r2SCAN predicts that an O atom (bonded to 1 In and 2 Ga; 2.84 Å from the defect) at an O vacancy holding one H (charge -1; as H on metal; the missing O was bonded to 2 Ga and 1 Zn; nearest metals Ga at 1.7 Å, Ga at 1.8 Å, Zn at 3.1 Å, Zn at 3.3 Å and In at 3.4 Å) in low-density amorphous InGaZnO4 (5.24 g/cm³) (remark: not checked against measurements; a learned potential made the glass; metals trap two of the electrons, and in HSE06 such forms are almost never as stable as charge +1; without the cell's charged background, about 0.2 eV higher per unit of positive charge; with the core hole its sign may differ) has a ΔE_B(O 1s, initial state) with respect to the pristine-film O average of 0.03 eV and an initial-state O 1s core-level binding energy shift relative to the same atom in the defect-free structure of 0.09 eV.